Task: estimate the CAM-B3LYP result for Mn₂Mg₂Te₃Se [Fmm2] (remark: not the ground state; doubtful: it includes the strain energy of another functional's geometry).
Answer: enthalpy of mixing ΔH_mix from the P-4m2 end members MgMnTe₂ and MgMnSe₂ 10.45 meV atom⁻¹

Q: What does hybrid DFT (HSE06) give for MnMgTeSe [Pmm2] (remark: doubtful: it includes the strain energy of another functional's geometry)?
A: The enthalpy of mixing ΔH_mix from the P-4m2 end members MgMnTe₂ and MgMnSe₂ is 18.15 meV atom⁻¹.